Simulation summary

When Sc2ZrN3 (space group Immm) is calculated with phonons alone in r2SCAN, at 300 K, the electronic mean free path ℓ at T = 300 K from r²SCAN, with any spin–orbit coupling correction included is 12.9 nm and the electron-phonon resistivity ρ<sub>e</sub>-ph at T = 300 K is 11.18 μΩ·cm. We ran r2SCAN+rVV10 on MgGeAs<sub>2</sub> (space group I-42d) and found that its computed Kane energy parameter of the lowest vertical band-to-band transition is 4.42 eV. We ran r²SCAN on a (001)-oriented surface of BaY<sub>2</sub>Te<sub>4</sub> (space group Pnma) and found that its E<sub>surf</sub> is 0.50 J m⁻². When ScHf (space group Pmma) is calculated with r²SCAN, the current spin polarisation (positive for majority spin) is 0.00 %, the minimum plasma frequency over all directions is 2.91 eV, the ħω_p (largest principal component) is 3.15 eV, the ρλ product is 14.9 10⁻¹⁶ Ω m², the ρλ figure of merit along the optimum axis is 13.5 10⁻¹⁶ Ω m² and the resistivity × electron MFP, worst axis is 17.2 10⁻¹⁶ Ω m². We ran r²SCAN on Li<sub>4</sub>Ti<sub>2</sub>O<sub>5</sub> (space group Cmmm) and found that its shear modulus G is 96 GPa and its Young's modulus is 236 GPa. We ran r²SCAN on Sr<sub>2</sub>N (space group R-3m) and found that its ρλ product is 37.4 10⁻¹⁶ Ω m², its ρλ figure of merit along the optimum axis is 26.1 10⁻¹⁶ Ω m², its resistivity × electron MFP, worst axis is 279.6 10⁻¹⁶ Ω m² and its current spin polarisation (positive for majority spin) is 0.00 %. When chalcopyrite CuBSe<sub>2</sub> (space group I-42d) (temperature: 300) is calculated with HSE, the lattice thermal conductivity along the most conductive direction at 300 K from the Boltzmann transport equation with HSE06 is 7.06 W/m·K, the average lattice thermal conductivity without isotope scattering at 300 K from the Boltzmann transport equation using HSE06 is 6.77 W/m·K, the 4ph share of the total scattering rate of heat-carrying phonons at 300 K (HSE06 phonon BTE) is 6.7 %, the mean free path above which phonons carry half of the heat at 300 K (Boltzmann transport, HSE06) is 101.3 nm, the a-axis lattice thermal conductivity at 300 K (BTE, HSE06) is 6.22 W/m·K and the BTE-calculated LTC along the b axis at 300 K using HSE06 is 6.22 W/m·K. When CaIr<sub>2</sub>P<sub>2</sub> (space group P3<sub>2</sub>21) (temperature: 600, bands: hse06, doping: 19) is calculated with r2SCAN's bands fitted to HSE06's (with spin-orbit coupling), the band gap (+) or band overlap (−) of the band structure used, in HSE06 with SOC is 0.60 eV.